First-principles data

compound; case; theory; remark; theoretical intrinsic coercivity from the steepest slope of the polarization-reversal path, forward [MV/cm]; intrinsic coercive field from the maximum slope of the switching path, backward [MV/cm]
wurtzite AlN alloyed with Mg and Zr at 8.33% and 8.33% of the cation sites, respectively; (0001) film, +3% biaxial strain, Al₄₀Mg₄Zr₄N₄₈ SQS cell, homogeneous polarization switching via the h-BN-like structure; PBEsol; "the same calculation in r2SCAN+rVV10 missed its lab check; real films switch at far lower fields"; 13.0; 13.0
wurtzite AlN alloyed with Mg and Si at 8.33% and 8.33% of the cation sites, respectively; (0001) film, -2% biaxial strain, Al₄₀Mg₄Si₄N₄₈ SQS cell, homogeneous polarization switching via the h-BN-like structure; LDA; "the same calculation in r2SCAN+rVV10 missed its lab check; real films switch at far lower fields"; 45.5; 45.5